DFT results

compound, method, result
gas-phase abstraction reaction of F atoms with Sn(CH₃)₄ to give Sn(CH₂)(CH₃)₃ and HF, ωB97X-D3(BJ), charge on Sn in the first product from Hirshfeld population analysis 0.51 e; r(F–H) for the bond formed in the second product 0.93 angstrom; Mayer's bond order for the new fluorine-hydrogen bond in the second-listed product 0.97; partial atomic charge of fluorine in the second product (Hirshfeld method) -0.22 e
gas-phase abstraction pathway from SnCl₄ + SiCl₃ to SnCl₃ + SiCl₄, ωB97X-D3(BJ), charge on Sn in the first product from Hirshfeld population analysis 0.51 e; r(Si–Cl) for the bond formed in the second product 2.02 angstrom; Mayer's bond order for the new silicon-chlorine bond in the second-listed product 1.25; partial atomic charge of silicon in the second product (Hirshfeld method) 0.34 e